Simulation summary

- SrCd2Si2 (P-3m1), on the lattice of SrAl2Si2: r2SCAN meta-GGA density of states within about 0.2 eV of the Fermi level 0.554 states/eV per atom
- SnGe3Si2N8 (Pm): DFT (PBEsol) volume 12 Å³/atom